Simulation summary

Task: estimate the r2SCAN meta-GGA result for a hafnium-for-silver substitution (Hf_Ag) in delafossite AgInO₂ (1 in 7).
Answer: a 3.293 Å, lattice constant c 19.16 Å, mean dopant-site bond length (CN = 2) 2.003 Å and volumetric strain based on volume per atom 1.664 %

Task: estimate the HSE06+D3 result for a two-dimensional crystal of At₂Cd (R3̄m) (3 layers).
Answer: calculated bandgap 2.4 eV

Task: estimate the DFT (PBEsol) result for a neutral Al vacancy in CaAlB3O7 (Cmme) (48-atom cell, from the pure elements).
Answer: formation energy E_f 12.0 eV

Task: estimate the DFT (PBEsol) result for GaGePt(110) surface (F4̄3m) (8.4 Å film).
Answer: vacuum work function 4.8 eV